Simulation summary

At the LDA level, Ag2AuTeSe3Br (Cm) (remark: doubtful: it includes the strain energy of another functional's geometry) shows an E_mix (ref. Ag3TeSe3Br and Au3TeSe3Br, both R3m) of -16.30 meV/atom.